Computed values

θ-TaN(0001), with a full layer of NH in the places of the next N, reaction N-H* + SiMe3(NMe2) → N-SiMe3* + HNMe2 (SiMe3(NMe2) = (dimethylamino)trimethylsilane), 0.89 nm² cell, gas at 10 Pa by transition-state theory on r²SCAN+rVV10 (remark: not checked against measurements; a structure isn't fully relaxed) => −kB d ln k_des/d(1/T) of the gaseous product at 250 °C 0.35 eV, base-10 logarithm of the Arrhenius A factor for release of the gaseous product from the surface, in s⁻¹, at 250 °C 15.9, decadic logarithm of the rate constant for release of the gaseous product from the surface in s⁻¹ at 250 °C 12.5
methylated amorphous SiO2 (a model of SiOCH), with 2.8 Si-CH3 and 1.4 OH per nm², carrying the product of O-H* + Ru(dmpd)2 → O-Ru(dmpd)* + Hdmpd, reaction Ru(dmpd)* + H2 → RuH* + Hdmpd, 1.45 nm² cell, gas at 10 Pa by transition-state theory on r²SCAN+rVV10 (remark: not checked against measurements; one patch of a glass that a learned potential made; the precursor's own reaction is doubtful; the slab may have a lower form) => −kB d ln k_des/d(1/T) of the gaseous product at 250 °C 3.46 eV, base-10 logarithm of the Arrhenius A factor for release of the gaseous product from the surface, in s⁻¹, at 250 °C 20.9, decadic logarithm of the rate constant for release of the gaseous product from the surface in s⁻¹ at 250 °C -12.4
TiN(111), with a full layer of NH in the places of the next N, reaction N-H* + MoOCl4 → N-MoOCl3* + HCl, 0.93 nm² cell, gas at 10 Pa by transition-state theory on r²SCAN+rVV10 (remark: not checked against measurements; the path was followed in a higher electronic state) => −kB d ln k_des/d(1/T) of the gaseous product at 250 °C 0.39 eV, base-10 logarithm of the Arrhenius A factor for release of the gaseous product from the surface, in s⁻¹, at 250 °C 14.8, decadic logarithm of the rate constant for release of the gaseous product from the surface in s⁻¹ at 250 °C 11.0
amorphous Al2O3 with 7.2 OH per nm², reaction O-H* + GaCl3 → O-GaCl2* + HCl, 1.11 nm² cell, gas at 10 Pa by transition-state theory on ωB97M-V//r²SCAN+rVV10 (remark: not checked against measurements; one patch of a glass that a learned potential made; other bonds change too; the slab has a lower form) => −kB d ln k_des/d(1/T) of the gaseous product at 250 °C 0.26 eV, decadic logarithm of the rate constant for release of the gaseous product from the surface in s⁻¹ at 250 °C 12.4
amorphous Ta2O5 with 4.7 OH per nm², carrying the product of O-H* + Ru(acac)2(CO)2 → O-Ru(acac)(CO)2* + Hacac, reaction Ru(acac)(CO)2* + H2 → RuH(CO)2* + Hacac, 1.27 nm² cell, gas at 10 Pa by transition-state theory on HSE06-D3(BJ)//r²SCAN+rVV10 (remark: not checked against measurements; one patch of a glass that a learned potential made; the precursor's own reaction is doubtful; the reference surface relaxed to a lower form; the slab has a lower form) => −kB d ln k_des/d(1/T) of the gaseous product at 250 °C 0.63 eV, decadic logarithm of the rate constant for release of the gaseous product from the surface in s⁻¹ at 250 °C 12.0
amorphous Si₃N₄ with 4.3 NH₂ and 4.3 NH per 100 Å² of surface, reaction [C2H4S2]H* + Ru(EtCp)2 → [C2H4S2]Ru(EtCp)* + EtCpH (Ru(EtCp)2 = bis(ethylcyclopentadienyl)ruthenium) at a full inhibitor layer of 1,2-ethanedithiol (bound by ethanedithiol + NH2* → C2H5S2* + NH3; 3.4 per nm²), less one molecule per cell,, 1.16 nm² cell, gas at 10 Pa by transition-state theory on HSE06-D3(BJ)//r²SCAN+rVV10 (remark: not checked against measurements; its edge-sharing tetrahedra may be unusually reactive; one patch of a glass that a learned potential made; the reference layer relaxed to a lower form; the slab has a lower form; with estimated vibrations) => −kB d ln k_des/d(1/T) of the gaseous product at 250 °C 1.86 eV, decadic logarithm of the rate constant for release of the gaseous product from the surface in s⁻¹ at 250 °C 0.5
OH-terminated amorphous HfO₂ (6.7 OH nm⁻²), reaction O-H* + HfCl4 → O-HfCl3* + HCl at a full inhibitor layer of pivalic acid (bound by tBuCOOH + OH* → C5H9O2* + H2O; 3.3 per nm²), 1.19 nm² cell, gas at 10 Pa by transition-state theory on optB88-vdW//r²SCAN+rVV10 (remark: not checked against measurements; one patch of a glass that a learned potential made; the inhibitors move aside, over an unknown barrier; with estimated vibrations) => −kB d ln k_des/d(1/T) of the gaseous product at 250 °C 0.61 eV, decadic logarithm of the rate constant for release of the gaseous product from the surface in s⁻¹ at 250 °C 8.4
clean W(110), reaction C8H10N* + H2O → PhNMe2 + OH* at a full inhibitor layer of N,N-dimethylaniline (bound by PhNMe2 → C8H10N* + ½ H2; 2.0 per nm²), 1.48 nm² cell, gas at 10 Pa by transition-state theory on r²SCAN+rVV10 (remark: this method missed its lab check on layers' densities and losses) => −kB d ln k_des/d(1/T) of the gaseous product at 250 °C 2.02 eV, base-10 logarithm of the Arrhenius A factor for release of the gaseous product from the surface, in s⁻¹, at 250 °C 20.9, decadic logarithm of the rate constant for release of the gaseous product from the surface in s⁻¹ at 250 °C 1.4
native oxide of Co metal (wurtzite CoO(0001) model, 5.7 bridging OH groups per nm²), reaction O-H* + Mo(NtBu)2(NMe2)2 → O-Mo(NtBu)2(NMe2)* + HNMe2 (Mo(NtBu)2(NMe2)2 = bis(tert-butylimido)bis(dimethylamido)molybdenum), 1.40 nm² cell, gas at 10 Pa by transition-state theory on optB88-vdW//r²SCAN+rVV10 (remark: not checked against measurements; this method nearly closes the oxide's gap) => −kB d ln k_des/d(1/T) of the gaseous product at 250 °C 0.79 eV, decadic logarithm of the rate constant for release of the gaseous product from the surface in s⁻¹ at 250 °C 10.8
amorphous MoO3 with 4.1 OH per nm² (a model of molybdenum's native oxide), carrying the product of Ru(dmbd)(CO)3 → Ru(dmbd)(CO)2* + CO, reaction Ru(dmbd)(CO)2* + H2 → Ru(dmbd)(CO)2(H2) (which leaves the surface), 1.46 nm² cell, gas at 10 Pa by transition-state theory on r²SCAN+rVV10 (remark: not checked against measurements; a structure isn't fully relaxed; its electronic state is in doubt; one patch of a glass that a learned potential made; the precursor's own reaction is doubtful) => −kB d ln k_des/d(1/T) of the gaseous product at 250 °C 0.99 eV, base-10 logarithm of the Arrhenius A factor for release of the gaseous product from the surface, in s⁻¹, at 250 °C 16.5, decadic logarithm of the rate constant for release of the gaseous product from the surface in s⁻¹ at 250 °C 7.0
amorphous WO₃ with 4.1 × 10¹⁴ OH/cm² (model of W native oxide), reaction O-H* + Mo(NMe2)4 → O-Mo(NMe2)3* + HNMe2 (Mo(NMe2)4 = tetrakis(dimethylamido)molybdenum), 1.46 nm² cell, gas at 10 Pa by transition-state theory on r²SCAN+rVV10 (remark: not checked against measurements; one patch of a glass that a learned potential made) => −kB d ln k_des/d(1/T) of the gaseous product at 250 °C 0.88 eV, base-10 logarithm of the Arrhenius A factor for release of the gaseous product from the surface, in s⁻¹, at 250 °C 18.5, decadic logarithm of the rate constant for release of the gaseous product from the surface in s⁻¹ at 250 °C 10.0
hydroxylated monoclinic ZrO2(-111), with 4.5 bridging OH per nm², carrying the product of O-H* + Ru(cymene)(chd) → O-Ru(cymene)(chd·H)*, reaction Ru(cymene)(chd·H)* + H2 → RuH(cymene)* + chd·H2, 1.33 nm² cell, gas at 10 Pa by transition-state theory on ωB97M-V//r²SCAN+rVV10 (remark: not checked against measurements) => −kB d ln k_des/d(1/T) of the gaseous product at 250 °C 1.03 eV, decadic logarithm of the rate constant for release of the gaseous product from the surface in s⁻¹ at 250 °C 8.2